Simulation summary

crystal, case, method, remark, result
SiMe3Cl adsorbed on bare NiO(100), "coverage 0.73 per nm², intact", r²SCAN+rVV10, no Hubbard U, "surface distortion energy 0.04 eV; distortion energy of the adsorbate, E_dist,ads 0.06 eV; E_int between the deformed adsorbate and surface -0.89 eV; nonlocal dispersion component of E_ads -0.42 eV"
GeH4 on anatase TiO2(101) after fluorination to 5.2 terminal and 5.2 bridging F per nm², "molecular adsorption, coverage 0.86 nm⁻²", r²SCAN+rVV10, -, "surface distortion energy 0.00 eV; distortion energy of the adsorbate, E_dist,ads 0.00 eV; E_int between the deformed adsorbate and surface -0.19 eV; nonlocal dispersion component of E_ads -0.14 eV; change in zero-point energy upon adsorption 0.03 eV; ω_max of the adsorbate (harmonic) 2177 cm^-1"
"GaMe3 adsorbed on hydroxylated α-Al2O3(0001), with 5.1 terminal OH and 5.1 bridging OH per nm²", "molecular adsorption, coverage 0.73 nm⁻²", r²SCAN+rVV10, -, "surface distortion energy 0.33 eV; distortion energy of the adsorbate, E_dist,ads 0.18 eV; E_int between the deformed adsorbate and surface -1.51 eV; nonlocal dispersion component of E_ads -0.36 eV"
"iPrOH adsorbed on aminated monoclinic HfO2(001), with 3.8 bridging NH2 and 3.8 bridging OH per nm²", "molecular adsorption, coverage 0.95 nm⁻²", r²SCAN+rVV10, "the surface is metastable, as it has a lower form", "surface distortion energy 0.28 eV; distortion energy of the adsorbate, E_dist,ads 0.05 eV; E_int between the deformed adsorbate and surface -1.48 eV; nonlocal dispersion component of E_ads -0.35 eV"
Pt(MeCp)Me3 adsorbed on bare Pd(111), "coverage 0.95 per nm², intact", r²SCAN+rVV10, -, "surface distortion energy 0.06 eV; distortion energy of the adsorbate, E_dist,ads 0.45 eV; E_int between the deformed adsorbate and surface -2.10 eV; nonlocal dispersion component of E_ads -0.78 eV"
WF6 on AlN(0001) carrying F at a 3:4 ratio to the top Al atoms, "molecular adsorption, coverage 1.00 nm⁻²", r²SCAN+rVV10, the slab has an unscreened polarization field; a bond of the surface opens, "surface distortion energy 1.28 eV; distortion energy of the adsorbate, E_dist,ads 2.56 eV; E_int between the deformed adsorbate and surface -6.16 eV; nonlocal dispersion component of E_ads -0.37 eV"
"Ti(NMe2)4 adsorbed on hydroxylated rutile SnO2(110), with 4.7 terminal OH and 4.7 bridging OH per nm²", "molecular adsorption, coverage 0.78 nm⁻²", r²SCAN+rVV10, "the gap nearly closes, so it's sensitive to the cell and method; at best metastable, as a reacted form is lower in r2SCAN+rVV10", "surface distortion energy 0.14 eV; distortion energy of the adsorbate, E_dist,ads 0.16 eV; E_int between the deformed adsorbate and surface -1.18 eV; nonlocal dispersion component of E_ads -0.66 eV"
PH3 on fluorinated bixbyite Y2O3(111) (9.3 F/nm²), "molecular adsorption, coverage 0.52 nm⁻²", r²SCAN+rVV10, one of several forms of this termination, "surface distortion energy 0.05 eV; distortion energy of the adsorbate, E_dist,ads 0.02 eV; E_int between the deformed adsorbate and surface -0.58 eV; nonlocal dispersion component of E_ads -0.13 eV; change in zero-point energy upon adsorption 0.06 eV; ω_max of the adsorbate (harmonic) 2449 cm^-1"
"BCl3 on a 2×2 GaAs(100) surface terminated in As dimers, one H per dimer", "molecular adsorption, coverage 0.78 nm⁻²", r²SCAN+rVV10, -, "surface distortion energy 0.24 eV; distortion energy of the adsorbate, E_dist,ads 1.11 eV; E_int between the deformed adsorbate and surface -2.08 eV; nonlocal dispersion component of E_ads -0.32 eV; change in zero-point energy upon adsorption 0.00 eV; ω_max of the adsorbate (harmonic) 753 cm^-1"
"GaCl3 adsorbed on H-terminated Si(111), with one H on each top Si atom", "molecular adsorption, coverage 0.87 nm⁻²", r²SCAN+rVV10, -, "surface distortion energy 0.06 eV; distortion energy of the adsorbate, E_dist,ads 0.15 eV; E_int between the deformed adsorbate and surface -0.77 eV; nonlocal dispersion component of E_ads -0.26 eV; change in zero-point energy upon adsorption 0.01 eV; ω_max of the adsorbate (harmonic) 433 cm^-1"
hexafluorobutadiene adsorbed on bare wurtzite ZnO(10-10), "molecular adsorption, coverage 0.75 nm⁻²", r²SCAN+rVV10, a bond of the surface opens, "surface distortion energy 2.27 eV; distortion energy of the adsorbate, E_dist,ads 4.68 eV; E_int between the deformed adsorbate and surface -9.24 eV; nonlocal dispersion component of E_ads -0.44 eV"
"Pt(MeCp)Me3 adsorbed on Ru(0001), with a quarter layer of O in hcp hollows (2×2)", "molecular adsorption, coverage 0.99 nm⁻²", r²SCAN+rVV10, "partly dissociated, with a bond stretched by over 18%", "surface distortion energy 0.34 eV; distortion energy of the adsorbate, E_dist,ads 4.26 eV; E_int between the deformed adsorbate and surface -6.15 eV; nonlocal dispersion component of E_ads -1.26 eV"